Calculated properties

PBEsol gives CsOsF6 (R-3m) an elastic stiffness c44 of 3.11 GPa, a largest local magnetic moment (spin contribution) of 1.587 μ_B, a ν_VRH of 0.311, a polycrystalline longitudinal sound velocity of 2.045 km/s, a transverse sound velocity vt of the polycrystalline aggregate of 1.071 km/s and a Debye temperature ΘD from the average sound velocity of 134.1 K.

PET-OMAD-S (machine-learned potential) gives SnGe8C (R3m) an elastic stiffness c44 of 27.86 GPa, a ν_VRH of 0.296, an empirical Vickers hardness estimate of 4.785 GPa, a polycrystalline longitudinal sound velocity of 4.468 km/s, a transverse sound velocity vt of the polycrystalline aggregate of 2.406 km/s and a Debye temperature ΘD from the average sound velocity of 287.2 K.

PET-OMAD-S (machine-learned potential) predicts that CaGaN (P4/nmm) has an elastic stiffness c44 of 43.55 GPa, a ν_VRH of 0.261, a polycrystalline longitudinal sound velocity of 5.770 km/s, a transverse sound velocity vt of the polycrystalline aggregate of 3.282 km/s and a Debye temperature ΘD from the average sound velocity of 435.5 K.

GFN1-xTB (tight binding) predicts that InGa4P5 (I-4) has an elastic stiffness c44 of 48.85 GPa, a ν_VRH of 0.276, an empirical Vickers hardness estimate of 5.733 GPa, a polycrystalline longitudinal sound velocity of 5.558 km/s, a transverse sound velocity vt of the polycrystalline aggregate of 3.093 km/s and a Debye temperature ΘD from the average sound velocity of 360.8 K.

PET-OMAD-S (machine-learned potential) predicts that Sr2MgBN3 (P4/mmm) has an elastic stiffness c44 of 20.41 GPa, a ν_VRH of 0.326, a polycrystalline longitudinal sound velocity of 5.603 km/s, a transverse sound velocity vt of the polycrystalline aggregate of 2.847 km/s and a Debye temperature ΘD from the average sound velocity of 381.1 K.

PET-OMAD-S (machine-learned potential) gives CaZn2Al (R-3m) an elastic stiffness c44 of 23.25 GPa, a ν_VRH of 0.239, a polycrystalline longitudinal sound velocity of 4.734 km/s, a transverse sound velocity vt of the polycrystalline aggregate of 2.772 km/s and a Debye temperature ΘD from the average sound velocity of 335.8 K.

MACE-MPA-0 (machine-learned potential) gives K3MoO3F3 (R3) an elastic stiffness c44 of 14.59 GPa, a ν_VRH of 0.262, a polycrystalline longitudinal sound velocity of 3.871 km/s, a transverse sound velocity vt of the polycrystalline aggregate of 2.197 km/s and a Debye temperature ΘD from the average sound velocity of 274.8 K.

MACE-MPA-0 (machine-learned potential) predicts that Hf3In2Al (P4/mmm) has an elastic stiffness c44 of 83.26 GPa, a ν_VRH of 0.282, a polycrystalline longitudinal sound velocity of 4.132 km/s, a transverse sound velocity vt of the polycrystalline aggregate of 2.277 km/s and a Debye temperature ΘD from the average sound velocity of 275.2 K.

PET-OMat-S (machine-learned potential) gives MgAl2TiO6 (R-3) an elastic stiffness c44 of 48.02 GPa, a ν_VRH of 0.237, a polycrystalline longitudinal sound velocity of 8.423 km/s, a transverse sound velocity vt of the polycrystalline aggregate of 4.942 km/s and a Debye temperature ΘD from the average sound velocity of 743.0 K.

PET-MAD-S 1.6 (machine-learned potential) predicts that InSc3O6 (R-3) has an elastic stiffness c44 of 61.32 GPa, a ν_VRH of 0.286, a polycrystalline longitudinal sound velocity of 7.326 km/s, a transverse sound velocity vt of the polycrystalline aggregate of 4.009 km/s and a Debye temperature ΘD from the average sound velocity of 571.7 K.

MACE-MPA-0 (machine-learned potential) gives Sn3Si3N8 (R-3m) an elastic stiffness c44 of 92.15 GPa, a ν_VRH of 0.268, an empirical Vickers hardness estimate of 16.29 GPa, a polycrystalline longitudinal sound velocity of 7.506 km/s, a transverse sound velocity vt of the polycrystalline aggregate of 4.229 km/s and a Debye temperature ΘD from the average sound velocity of 632.4 K.

PBEsol predicts that Rb3LaBr6 (R-3) has an elastic stiffness c44 of 4.42 GPa, a ν_VRH of 0.347, a polycrystalline longitudinal sound velocity of 2.215 km/s, a transverse sound velocity vt of the polycrystalline aggregate of 1.073 km/s and a Debye temperature ΘD from the average sound velocity of 102.6 K.

SevenNet-l3i5 (machine-learned potential) gives SnIrF6 (R-3) an elastic stiffness c44 of 13.55 GPa, a ν_VRH of 0.232, a polycrystalline longitudinal sound velocity of 2.185 km/s, a transverse sound velocity vt of the polycrystalline aggregate of 1.290 km/s and a Debye temperature ΘD from the average sound velocity of 165.2 K.

PET-OMat-S (machine-learned potential) predicts that GaIn6Sb2As5 (R3m) has an elastic stiffness c44 of 19.81 GPa, a ν_VRH of 0.292, an empirical Vickers hardness estimate of 3.261 GPa, a polycrystalline longitudinal sound velocity of 3.722 km/s, a transverse sound velocity vt of the polycrystalline aggregate of 2.018 km/s and a Debye temperature ΘD from the average sound velocity of 213.9 K.

PET-OMat-S (machine-learned potential) gives In5Al2Sb7 (I-4m2) an elastic stiffness c44 of 26.96 GPa, a ν_VRH of 0.288, an empirical Vickers hardness estimate of 2.970 GPa, a polycrystalline longitudinal sound velocity of 3.606 km/s, a transverse sound velocity vt of the polycrystalline aggregate of 1.969 km/s and a Debye temperature ΘD from the average sound velocity of 200.6 K.

GFN1-xTB (tight binding) gives Al4GaNAs4 (I-4) an elastic stiffness c44 of 42.87 GPa, a ν_VRH of 0.296, an empirical Vickers hardness estimate of 4.958 GPa, a polycrystalline longitudinal sound velocity of 5.199 km/s, a transverse sound velocity vt of the polycrystalline aggregate of 2.797 km/s and a Debye temperature ΘD from the average sound velocity of 345.8 K.